Calculated properties

We ran HSE06, as a correction to r2SCAN+rVV10 on the (010) surface of HgZn2Te3 (Cc) and found that its ionisation energy by HSE06 is 5.47 eV and its electron affinity by HSE06 at the most stable face is 3.91 eV. When the (100) surface of MoAs2O6 (Fmm2) is calculated with HSE06, as a correction to r2SCAN+rVV10, the ionisation energy by HSE06 is 7.72 eV and the electron affinity by HSE06 at the most stable face is 4.73 eV.